Relaxed structures from a DFT study of one impact of a neutral 25 eV Xe atom on a monolayer of WSe2; incident along the normal, on a line that passes 0.51 Å from Se at the top and 1.48 Å from W 1.7 Å below the top

They can include metastable forms, forms that only their symmetry keeps from distorting, and reference structures, such as a clean host or a free molecule. Many lattices were held, and may come from another functional. Learned potentials proposed many of the starting structures, and made any amorphous part.

A slab after an impact (62 Se and 31 W atoms), relaxed in r2SCAN:
93
Lattice="11.5499 -14.2893 0 6.5999 17.1471 0 0 0 17.3" pbc="T T F"
Se 1.899 1.122 1.382
Se 5.138 0.999 1.704
Se 3.439 4.016 1.694
Se 11.674 -10.463 1.838
Se 9.957 -7.519 1.806
Se 13.248 -7.528 1.83
Se 5.088 -4.792 1.819
Se 6.68 -1.91 1.838
Se 3.383 -1.807 1.842
Se 13.045 3.739 1.839
Se 6.677 3.896 1.826
Se 5.041 6.793 1.847
Se 4.81 12.335 1.836
Se 6.682 -7.666 1.915
Se 8.31 -4.758 1.884
Se 11.581 -4.731 1.871
Se 14.866 -4.733 1.882
Se 9.903 -1.912 1.87
Se 13.133 -1.924 1.895
Se 11.475 0.927 1.896
Se 14.653 0.864 1.903
Se 8.299 0.975 1.851
Se 16.316 3.613 1.885
Se 9.886 3.85 1.892
Se 11.62 6.697 1.914
Se 8.314 6.762 1.891
Se 6.662 9.648 1.907
Se 9.931 9.621 1.923
Se 6.339 15.221 1.894
Se 15.059 6.547 2.006
Se 8.253 12.645 2.008
W 3.506 2.071 3.226
W 13.344 -9.454 3.447
W 11.585 -6.623 3.537
W 6.665 -3.806 3.542
W 5.067 -0.851 3.458
W 8.273 -0.934 3.529
W 6.643 1.955 3.476
W 8.267 4.835 3.537
W 5.012 4.857 3.47
W 3.346 7.66 3.522
W 6.659 7.721 3.55
W 10.475 -11.828 3.575
W 10.099 -9.269 3.555
W 8.33 -6.659 3.556
W 3.628 -3.775 3.557
W 9.939 -3.799 3.553
W 13.201 -3.808 3.561
W 11.496 -0.97 3.571
W 14.75 -1.015 3.59
Se 1.317 0.775 3.588
W 16.233 1.768 3.599
W 9.868 1.929 3.559
W 13.066 1.876 3.592
W 14.605 4.508 3.595
W 11.523 4.773 3.576
W 13.309 7.576 3.575
W 9.964 7.686 3.567
W 4.94 10.504 3.571
W 11.638 10.51 3.564
W 8.284 10.62 3.578
W 6.257 13.29 3.597
W 8.205 15.002 3.58
Se 4.91 1.05 5.071
Se 3.368 3.803 5.072
Se 11.733 -10.424 5.205
Se 6.688 -7.652 5.216
Se 13.268 -7.605 5.176
Se 11.579 -4.755 5.229
Se 14.856 -4.781 5.222
Se 8.3 -4.746 5.217
Se 6.629 -1.859 5.184
Se 9.863 -1.909 5.233
Se 3.446 -1.781 5.217
Se 8.208 0.984 5.198
Se 9.848 3.847 5.225
Se 6.609 3.863 5.164
Se 15.061 6.575 5.153
Se 5.008 6.715 5.187
Se 8.293 6.739 5.212
Se 11.611 6.7 5.23
Se 6.654 9.619 5.229
Se 9.937 9.615 5.22
Se 8.277 12.633 5.158
Se 9.973 -7.509 5.294
Se 5.1 -4.778 5.291
Se 13.115 -1.946 5.256
Se 11.438 0.923 5.256
Se 14.645 0.857 5.29
Se 16.323 3.631 5.298
Se 13.025 3.745 5.339
Se 4.802 12.308 5.339
Se 6.356 15.218 5.296

A slab after an impact (62 Se and 31 W atoms), relaxed in r2SCAN:
93
Lattice="11.5499 -14.2893 0 6.5999 17.1471 0 0 0 17.3" pbc="T T F"
Se 2.353 1.361 0.675
Se 5.328 0.795 1.599
Se 3.358 4.21 1.596
Se 11.466 -10.499 1.877
Se 13.162 -7.527 1.894
Se 3.254 -1.976 1.877
Se 6.668 -1.995 1.897
Se 8.403 0.926 1.876
Se 6.67 3.847 1.852
Se 5.008 6.81 1.873
Se 6.595 -7.644 2.001
Se 9.87 -7.616 1.957
Se 4.954 -4.81 1.963
Se 8.265 -4.791 1.962
Se 11.553 -4.744 1.957
Se 14.852 -4.716 1.958
Se 9.95 -1.925 1.951
Se 13.211 -1.894 1.995
Se 11.599 0.948 1.993
Se 9.94 3.817 1.968
Se 13.18 3.8 2.016
Se 16.429 3.772 1.975
Se 14.821 6.642 2.029
Se 8.282 6.701 1.962
Se 11.554 6.667 2.011
Se 9.902 9.525 2.004
Se 6.618 9.565 1.988
Se 4.931 12.377 2.003
Se 8.228 12.376 2.023
Se 6.538 15.199 1.97
Se 14.853 0.951 2.058
W 3.706 2.136 2.8
Se 1.613 0.925 2.93
W 13.157 -9.514 3.449
W 4.947 -1.002 3.451
W 6.687 1.851 3.456
W 4.949 4.861 3.454
W 9.914 -9.5 3.634
W 8.251 -6.671 3.648
W 11.531 -6.653 3.608
W 3.344 -3.817 3.633
W 6.61 -3.843 3.612
W 9.907 -3.818 3.629
W 13.195 -3.809 3.643
W 8.285 -0.953 3.571
W 9.922 1.897 3.629
W 8.258 4.77 3.589
W 3.319 7.642 3.571
W 6.612 7.64 3.624
W 11.226 -12.248 3.7
W 1.614 -1.31 3.696
W 11.556 -0.96 3.655
W 14.846 -0.981 3.69
W 13.184 1.911 3.696
W 16.522 1.914 3.708
W 14.815 4.714 3.698
W 11.541 4.761 3.676
W 9.901 7.621 3.667
W 13.188 7.619 3.683
W 4.947 10.477 3.659
W 8.257 10.47 3.674
W 11.555 10.468 3.664
W 6.544 13.329 3.689
Se 4.79 1.017 4.886
Se 3.28 3.636 4.885
Se 6.537 3.773 5.139
Se 13.224 -7.668 5.191
Se 6.581 -1.869 5.192
Se 8.213 0.949 5.24
Se 4.936 6.635 5.238
Se 11.613 -10.42 5.3
Se 6.61 -7.615 5.335
Se 9.909 -7.609 5.307
Se 4.973 -4.765 5.315
Se 8.253 -4.753 5.302
Se 11.548 -4.777 5.3
Se 14.838 -4.798 5.294
Se 3.389 -1.886 5.302
Se 9.875 -1.91 5.288
Se 13.18 -1.927 5.336
Se 11.526 0.939 5.335
Se 14.841 0.938 5.344
Se 9.855 3.8 5.3
Se 8.23 6.641 5.295
Se 11.538 6.667 5.347
Se 14.863 6.679 5.322
Se 6.596 9.51 5.324
Se 9.905 9.52 5.34
Se 8.271 12.388 5.312
Se 13.157 3.806 5.371
Se 16.458 3.786 5.431
Se 4.932 12.344 5.361
Se 6.562 15.211 5.428
